Calculated properties

We ran LDA on K$_{2}$GeH$_{6}$ (Fm$\bar{3}$m, No. 225) (cell parameters taken from K$_{2}$SiH$_{6}$) and found that its calculated smallest direct gap is 1.114 eV.
When Nb$_{3}$IrPt$_{2}$ (P4/mmm, No. 123) is calculated with vdW-DF2, the density of states within about 0.2 eV of the Fermi level is 0.790 states/eV per atom.